Computed values

Pd6MgIn in Cmmm; DFT-LDA (remark: doubtful: it includes the strain energy of another functional's geometry); mixing energy relative to Pd3In and Pd3Mg in the I4/mmm structure 4.391 meV atom⁻¹